- trigonal potassium thallium hafnium fluoride KTlHfF6 (P-31c, #163): r2SCAN shortest Hf–F distance 2.01 angstrom, shortest K–F distance 2.67 angstrom, shortest Tl–F distance 2.80 angstrom
- orthorhombic magnesium nickel oxide MgNi2O4 (Pmmn, #59): r2SCAN+U shortest Ni–O distance 1.82 angstrom, shortest Mg–O distance 2.06 angstrom
- FePt2 (P63/mmc): r2SCAN shortest Fe–Pt distance 2.51 angstrom, smallest platinum–platinum separation d_min 2.68 angstrom
- tetragonal CaFeIn5 intermetallic (P4/mmm, #123): r2SCAN shortest Fe–In distance 2.77 angstrom, smallest indium–indium separation d_min 2.98 angstrom, shortest Ca–In distance 3.28 angstrom
- GdPdCd (P-62m): r2SCAN shortest Pd–Cd distance 2.77 angstrom, shortest Gd–Pd distance 3.04 angstrom
- orthorhombic Co4GeB (Pnma, #62): r2SCAN shortest Co–B distance 2.02 angstrom, shortest Co–Ge distance 2.32 angstrom
- tetragonal PtBi4 intermetallic (I4_1/a, #88): r2SCAN+rVV10 shortest Pt–Bi distance 2.91 angstrom
- monoclinic calcium yttrium selenide CaY2Se4 (P2/m, #10): r2SCAN+rVV10 shortest Y–Se distance 2.82 angstrom, shortest Ca–Se distance 2.91 angstrom
- hexagonal iron nickel phosphide FeNiP (P-62m, #189): r2SCAN shortest Fe–P distance 2.19 angstrom, shortest Ni–P distance 2.34 angstrom
- cubic cesium ytterbium copper chloride Cs2YbCuCl6 (Fm-3m, #225): r2SCAN+rVV10 shortest Cu–Cl distance 2.50 angstrom, shortest Yb–Cl distance 2.63 angstrom, shortest Cs–Cl distance 3.63 angstrom
- orthorhombic NaEuGeO4 (Pnma, #62): r2SCAN shortest Ge–O distance 1.73 angstrom, shortest Eu–O distance 2.25 angstrom, shortest Na–O distance 2.39 angstrom
- hexagonal Hf6RuBi2 intermetallic (P-62m, #189): r2SCAN shortest Hf–Ru distance 2.65 angstrom, shortest Hf–Bi distance 3.04 angstrom